Computed values

Task: estimate the PBEsol result for TaCo (Pm-3m) (-3% biaxial strain in the (001) plane, other dimensions held) (remark: not the ground state).
Answer: mean Fermi velocity 3.754 10⁵ m/s, largest spin moment on one atom 0.000 μB and mean in-plane stress, positive in tension -11.56 GPa

Task: estimate the BEEF-vdW result for TaZnGa2 (P4/mmm, no. 123) (remark: doubtful).
Answer: mean Fermi velocity 5.953 10⁵ m/s